Bi2ScAlO6 (space group R3)
functional: Hartree-Fock
remark: doubtful
average volume per atom: 13.3 Å^3/atom